{"compound": "YPt3B", "space_group": "P21/m", "method": "r2SCAN", "imaginary part of the dielectric constant due to interband transitions at 0.5 eV": 28, "imaginary part of the dielectric constant due to interband transitions at 0.75 eV": 35, "imaginary part of the dielectric constant due to interband transitions at 1 eV": 40, "imaginary part of the dielectric constant due to interband transitions at 1.25 eV": 36, "imaginary part of the dielectric constant due to interband transitions at 1.5 eV": 30, "imaginary part of the dielectric constant due to interband transitions at 2 eV": 20}
{"compound": "HfPtGa", "space_group": "P-62c", "method": "r2SCAN", "CIELAB lightness": 78, "CIELAB a* (+ red, − green)": 0.00, "yellowness (b*)": 0.00, "chroma C*": 0.00}
{"compound": "Ba2(C2O4)2·7H2O", "space_group": "C2/c", "method": "r2SCAN+rVV10", "⟨V_Bader⟩(Ba) [Å³]": 23.7, "⟨V_Bader⟩(H) [Å³]": 1.8, "⟨V_Bader⟩(C) [Å³]": 5.1, "⟨V_Bader⟩(O) [Å³]": 16.5}
{"compound": "BaLaI4", "space_group": "C2/c", "method": "r2SCAN+rVV10", "⟨V_Bader⟩(Ba) [Å³]": 28.8, "⟨V_Bader⟩(La) [Å³]": 24.6, "⟨V_Bader⟩(I) [Å³]": 47.3}